Simulation summary

## polar o-Hf0.75Zr0.25O2 with 6.25% of the cations replaced by Mg and 3.12% of the O sites left vacant as compensation, 0 GPa, Hf23Zr7Mg2O62 quasirandom supercell, single configuration, single domain, 1-axis on the long axis, 3-axis on the polarization vector as defined from cubic fluorite
HSE results
remark: not checked against measurements
piezoelectric constant d33: -0.8 pm/V
piezoelectric constant d31: -2.2 pm/V
piezoelectric constant d32: -1.7 pm/V
piezoelectric constant d15: -1.0 pm/V
piezoelectric constant d24: 6.8 pm/V
piezoelectric constant d33,f of a clamped film (along c): -1.86 pm/V

## Sr-Sn co-doped wurtzite AlN with 25% Sr and 25% Sn on the cation sites, single-domain, fully relaxed Al24Sr12Sn12N48 supercell, one special quasi-random structure
r2SCAN+rVV10 results
remark: this method missed its lab check; the gap is narrow, which makes responses unsure
piezoelectric constant d33: 9.2 pm/V
piezoelectric constant d31: -3.5 pm/V
piezoelectric constant d15: -4.2 pm/V
piezoelectric constant d33,f of a clamped film (along c): 6.45 pm/V

## polar o-Hf0.75Zr0.25O2 with 6.25% of the cations replaced by Gd and 1.56% of the O sites left vacant as compensation, 0 GPa, Hf23Zr7Gd2O63 quasirandom supercell, single configuration, single domain, 1-axis on the long axis, 3-axis on the polarization vector as defined from cubic fluorite
r2SCAN+rVV10 results
remark: not checked against measurements
piezoelectric constant d33: -2.5 pm/V
piezoelectric constant d31: -1.9 pm/V
piezoelectric constant d32: -2.4 pm/V
piezoelectric constant d15: -2.3 pm/V
piezoelectric constant d24: 7.1 pm/V
piezoelectric constant d33,f of a clamped film (along c): -3.89 pm/V

## N/H anion-codoped Pca21 HfO2, N on 1.56% and H on 1.56% of the anion sublattice, no applied stress, Hf32O62NH model cell, single-domain crystal, axis convention: 1 the longest axis, 3 parallel to P on the fluorite-referenced branch
GGA-PBEsol results
remark: not checked against measurements
piezoelectric constant d33: -1.5 pm/V
piezoelectric constant d31: -2.4 pm/V
piezoelectric constant d32: -2.0 pm/V
piezoelectric constant d15: -2.3 pm/V
piezoelectric constant d24: 7.2 pm/V
piezoelectric constant d33,f of a clamped film (along c): -2.95 pm/V

## polar orthorhombic (Pca21) HfO2 with Ca on 6.25% of the cation sites and W on 6.25% of the cation sites, stress-free, one quasi-random Hf28Ca2W2O64 cell, single domain, axis 1 the long one and 3 along the polarization as counted from fluorite
DFT-LDA results
remark: not checked against measurements
piezoelectric constant d33: -2.7 pm/V
piezoelectric constant d31: -2.1 pm/V
piezoelectric constant d32: -1.6 pm/V
piezoelectric constant d15: -1.6 pm/V
piezoelectric constant d24: 8.0 pm/V
piezoelectric constant d33,f of a clamped film (along c): -3.96 pm/V

## polar o-HfO2 co-doped on the cation sublattice with Ca (6.25%) and Nb (12.5%), 0 GPa, Hf26Nb4Ca2O64 quasirandom supercell, single configuration, single domain, 1-axis on the long axis, 3-axis on the polarization vector as defined from cubic fluorite
DFT-LDA results
remark: not checked against measurements; linear only in small strains
piezoelectric constant d33: -1.7 pm/V
piezoelectric constant d31: -2.1 pm/V
piezoelectric constant d32: -2.1 pm/V
piezoelectric constant d15: -0.9 pm/V
piezoelectric constant d24: 10.9 pm/V
piezoelectric constant d33,f of a clamped film (along c): -3.08 pm/V

## polar Pca2₁ phase of HfO2 with 12.5 cat.% Gd and F on 6.25% of anion sites, 0 GPa, Hf28Gd4O60F4 quasirandom supercell, single configuration, single domain, 1-axis on the long axis, 3-axis on the polarization vector as defined from cubic fluorite
DFT-LDA results
remark: not checked against measurements
piezoelectric constant d33: -2.7 pm/V
piezoelectric constant d31: -0.4 pm/V
piezoelectric constant d32: -1.6 pm/V
piezoelectric constant d15: -0.7 pm/V
piezoelectric constant d24: 8.5 pm/V
piezoelectric constant d33,f of a clamped film (along c): -3.44 pm/V

## polar orthorhombic (Pca21) Hf0.25Zr0.75O2 with Sc on 12.5% of the cation sites and compensating vacancies on 3.12% of the O sites, stress-free, one quasi-random Zr21Hf7Sc4O62 cell, single domain, axis 1 the long one and 3 along the polarization as counted from fluorite
r²SCAN results
remark: not checked against measurements; functionals disagree widely
piezoelectric constant d33: 0.1 pm/V
piezoelectric constant d33,f of a clamped film (along c): -0.98 pm/V

## polar Pca2₁ phase of Hf0.5Zr0.5O2 with 3.12 cat.% Ga and F on 1.56% of anion sites, 0 GPa, Zr16Hf15GaO63F quasirandom supercell, single configuration, single domain, 1-axis on the long axis, 3-axis on the polarization vector as defined from cubic fluorite
r²SCAN results
remark: not checked against measurements
piezoelectric constant d33: -1.7 pm/V
piezoelectric constant d31: -4.7 pm/V
piezoelectric constant d32: -2.2 pm/V
piezoelectric constant d15: -4.7 pm/V
piezoelectric constant d24: 8.2 pm/V
piezoelectric constant d33,f of a clamped film (along c): -3.62 pm/V

## polar orthorhombic Pca2_1 phase of HfO2 with 12.5% of its cations replaced by La plane by plane in adjacent planes normal to its a axis and 3.12% of its O sites vacant for charge compensation, no applied stress, Hf28La4O62 model cell, single-domain crystal, axis convention: 1 the longest axis, 3 parallel to P on the fluorite-referenced branch
r2SCAN+rVV10 results
remark: not checked against measurements
piezoelectric constant d33: -1.0 pm/V
piezoelectric constant d31: -0.8 pm/V
piezoelectric constant d32: -1.4 pm/V
piezoelectric constant d15: 0.2 pm/V
piezoelectric constant d24: 10.4 pm/V
piezoelectric constant d33,f of a clamped film (along c): -1.73 pm/V

## Sr-Hf co-doped wurtzite GaN with 8.33% Sr and 8.33% Hf on the cation sites, single-domain, fully relaxed Ga40Sr4Hf4N48 supercell, one special quasi-random structure
HSE results
remark: the same calculation in r2SCAN+rVV10 missed its lab check
piezoelectric constant d33: 4.5 pm/V
piezoelectric constant d31: -2.1 pm/V
piezoelectric constant d15: -3.8 pm/V
piezoelectric constant d33,f of a clamped film (along c): 3.03 pm/V

## polar orthorhombic (Pca21) ZrO2 with Mg on 6.25% of the cation sites and Ta on 12.5% of the cation sites, stress-free, one quasi-random Zr26Ta4Mg2O64 cell, single domain, axis 1 the long one and 3 along the polarization as counted from fluorite
GGA-PBEsol results
remark: not checked against measurements
piezoelectric constant d33: -2.5 pm/V
piezoelectric constant d31: -4.1 pm/V
piezoelectric constant d32: -2.7 pm/V
piezoelectric constant d15: -3.5 pm/V
piezoelectric constant d24: 10.1 pm/V
piezoelectric constant d33,f of a clamped film (along c): -4.51 pm/V